Simulation summary

| Formula | Case | Theory | Remark | Average cation–OH bond length for 2-fold coordinated OH on the negative polar surface [angstrom] | Mean q_Bader of OH bound to 2 cations (P− surface) [e] |
|---|---|---|---|---|---|
| substrate-free Hf₀.₅Zr₀.₅O₂ film with a thickness of 6 cation layers, cut parallel to the (100) plane of the polar Pca21 crystal | polarization along the c axis, alternating Hf/Zr layers, coverage of 1 HF per 26 Å² on each surface | r2SCAN+rVV10 | not checked against measurements | 2.16 | -0.68 |
| 5-cation-layer free-standing R3 HfO₂(111) slab | indexed on a 5.1 × 5.1 × 5.1 Å cell, with 2 H2O taken up on each face per 44 Å² cell, faces named by its polarization as cut | r2SCAN+rVV10 | not checked against measurements; the film left that phase as it relaxed, and what it became depends on the search | 2.12 | -0.68 |